Calculated properties

CaTi<sub>3</sub>O<sub>13</sub>P<sub>3</sub> in P2<sub>1</sub>/m was studied in r²SCAN+U, where its ΔE<sub>f</sub> equals -2.97 eV per atom. Li2ClF in P4/nmm was studied in r²SCAN, where its ΔE<sub>f</sub> equals -2.59 eV per atom. C<sub>10</sub>H<sub>20</sub>N<sub>2</sub>O<sub>6</sub> in P2<sub>1</sub>/c was studied in r²SCAN+rVV10, where its ΔE<sub>f</sub> equals -0.44 eV per atom. the Y-Fe-Zn compound YFe<sub>4</sub>Zn in F-43m was studied in r²SCAN, where its ΔE<sub>f</sub> equals 0.06 eV per atom. Tl<sub>2</sub>Pb<sub>3</sub>NpSe<sub>6</sub> (thallium lead neptunium selenide) in C2/m was studied in r²SCAN+rVV10, where its ΔE<sub>f</sub> equals -0.85 eV per atom. YNaSi<sub>2</sub>O<sub>6</sub> in P2<sub>1</sub>/c was studied in r²SCAN, where its ΔE<sub>f</sub> equals -3.16 eV per atom. In experiments on RhF3 (R-3c), the formation enthalpy is -143.6 kcal/mol (298 K). Within r²SCAN, RhF3 in Cmc21 is found to have a ΔE<sub>f</sub> of -1.72 eV per atom. Within r²SCAN+rVV10, CsK<sub>2</sub>CaBr<sub>5</sub> (cesium potassium calcium bromide) in Immm is found to have a ΔE<sub>f</sub> of -2.10 eV per atom. the Y-Rh-Pt compound Y<sub>2</sub>RhPt in Amm2 was studied in r²SCAN, where its ΔE<sub>f</sub> equals -1.09 eV per atom. In experiments on Hg3As2O8 (P21/c), the formation enthalpy is -1271 kJ/mol (298 K). Hg<sub>3</sub>As<sub>2</sub>O<sub>8</sub> in P2<sub>1</sub>/c was studied in r²SCAN, where its ΔE<sub>f</sub> equals -0.95 eV per atom. Within r²SCAN, tetragonal AgZr2HfN in #123 is found to have a ΔE<sub>f</sub> of -0.81 eV per atom. Within r²SCAN, the Ho-Ir-Sn compound HoIrSn in P-62m is found to have a ΔE<sub>f</sub> of -0.94 eV per atom. Cs3AuSe in P21/m was studied in r²SCAN+rVV10, where its ΔE<sub>f</sub> equals -0.90 eV per atom. Within r²SCAN, the Sc-Zr-Ti compound ScZr<sub>3</sub>Ti<sub>2</sub> in P-62m is found to have a ΔE<sub>f</sub> of 0.06 eV per atom. CuZnP (copper zinc phosphide) in C2 was studied in r²SCAN, where its ΔE<sub>f</sub> equals -0.14 eV per atom. the Ca-Y compound CaY<sub>5</sub> in Amm2 was studied in r²SCAN, where its ΔE<sub>f</sub> equals 0.04 eV per atom.